Computed values

Task: estimate the r2SCAN+rVV10 result for the etch step (*Ge)GeH2F + H2O(g) → *GeH + GeH2F(OH)(g) (H2O breaking the last Ge-Ge back bond) on Ge(111), with one H on each top Ge atom (1.25 nm² cell).
Answer: Ge-O distance at the transition state (a bond that the reaction forms) 1.93 Å, Ge-H distance at the transition state (a bond that the reaction forms) 2.04 Å, O-H distance at the transition state (a bond that the reaction breaks) 1.09 Å, Ge-Ge distance at the transition state (a bond that the reaction breaks) 3.19 Å and lower bound on the transition state's imaginary frequency 212 cm-1